Computed values

GGA-PBEsol predicts that Li2AuCl3 in P-3m1 has a ρ_calc of 4.882 g/cm3, an average nearest-neighbor distance of 2.589 Å, a lattice parameter a of 3.669 Å, a lattice constant c of 9.256 Å and an average distance from the Li site to its 6 nearest neighbors of 2.560 Å.
GGA-PBEsol gives RuSi2 in #225 a cell volume per atom of 14.9 Å3/atom.
LDA gives Ti2SiGe in Pmmm (-2.4% biaxial strain in the (100) plane) a cell volume per atom of 14.1 Å3/atom.
GGA-PBEsol predicts that cubic strontium zirconate in #221 (at 2.5 GPa) has a me* of 0.47 m0.
rev-vdW-DF2 predicts that AlB2N3 in Cm (at 3 GPa) has a lattice parameter a of 4.630 Å, a lattice parameter b of 7.922 Å, a lattice constant c of 3.154 Å, a ρ_calc of 2.847 g/cm3, an average nearest-neighbor distance of 1.517 Å and a shortest Al nearest-neighbour distance of 1.830 Å.
GGA-PBEsol predicts that Bi2MnFeO6 in #146 (-1.5% biaxial strain in the (0001) plane) has a lattice parameter a of 5.409 Å, a lattice constant c of 13.68 Å, a ρ_calc of 8.979 g/cm3, an average nearest-neighbor distance of 2.013 Å, a shortest O nearest-neighbour distance of 1.911 Å and a longest O–neighbour distance in the first coordination sphere of 2.055 Å.
GGA-PBE predicts that MnFe2 in Cmmm (+1% biaxial strain in the (001) plane) has a calculated VBM–CBM gap of 0.00 eV.
r²SCAN predicts that GaAlO3 in #8 (remark: doubtful: it includes the strain energy of another functional's geometry) has an E_f of -2.72 eV per atom.